First-principles data

## Cd2ZnS2Te (space group P3m1), (11-20) surface, 4.1 Å film
vdW-DF2 results
remark: doubtful: it includes the strain energy of another functional's geometry
surface energy γ: 0.2 J/m2

## (010)-oriented CsLiCd$_{3}$O$_{4}$ surface (space group Cm, no. 8), thickness t = 5.6 Å
PBEsol results
surface energy γ: 0.7 J/m2

## (001)-oriented BaZnSn$_{2}$ surface (space group Cmcm, no. 63), thickness t = 7.1 Å
PET-MAD-S 1.6 (machine-learned potential) results
surface energy γ: 0.6 J/m2

## RhNiP (space group P4/nmm), (100) surface, 5.2 Å film
BEEF-vdW results
surface energy γ: 1.7 J/m2

## Nb2Te3 (space group P21/m), (010) surface, 3.6 Å film
r2SCAN results
surface energy γ: 0.6 J/m2

## (001)-oriented Ti$_{3}$Cu$_{2}$O surface (space group P4$_{1}$32, no. 213), thickness t = 10.0 Å
PBEsol results
surface energy γ: 2.3 J/m2

## (11$\bar{2}$0)-oriented CoAuIn$_{3}$ surface (space group P3m1, no. 156), thickness t = 9.0 Å
BEEF-vdW results
remark: doubtful: it includes the strain energy of another functional's geometry
surface energy γ: 0.7 J/m2

## (001)-oriented ullmannite-type IrBiTe surface, thickness t = 16.3 Å
HSE06 results
remark: doubtful: it includes the strain energy of another functional's geometry
surface energy γ: 0.9 J/m2

## Ga5P2Sb3 (space group Imm2), (010) surface, 10.3 Å film
r2SCAN+D3(BJ)-ATM results
surface energy γ: 0.7 J/m2

## (11$\bar{2}$0)-oriented LaNiSb surface (space group P6$_{3}$/mmc, no. 194), thickness t = 8.7 Å
r2SCAN results
surface energy γ: 1.1 J/m2

## (10$\bar{1}$0)-oriented Sc$_{3}$RuAl$_{3}$Sn$_{2}$ surface (space group P$\bar{6}$2m, no. 189), thickness t = 6.0 Å
PBEsol results
surface energy γ: 1.3 J/m2

## (001)-oriented BaAsF surface (space group Cmcm, no. 63), thickness t = 8.7 Å
optPBE-vdW results
remark: doubtful: it includes the strain energy of another functional's geometry
surface energy γ: 0.5 J/m2

## (11$\bar{2}$0)-oriented CaIr$_{2}$O$_{6}$ surface (space group P$\bar{3}$1m, no. 162), thickness t = 7.9 Å
PBEsol results
remark: doubtful
surface energy γ: 1.3 J/m2

## (11$\bar{2}$0)-oriented Ta$_{2}$NbWC$_{3}$ surface (space group R3m, no. 160), thickness t = 7.7 Å
PET-MAD-S 1.6 (machine-learned potential) results
surface energy γ: 3.5 J/m2

## (001)-oriented Sc$_{4}$TiO$_{4}$Se$_{4}$ surface (space group C2/m, no. 12), thickness t = 16.2 Å
MACE-MPA-0 (machine-learned potential) results
surface energy γ: 0.6 J/m2

## Ru2GeSi (space group P21), (001) surface, 14.3 Å film
PET-MAD-S 1.6 (machine-learned potential) results
surface energy γ: 2.3 J/m2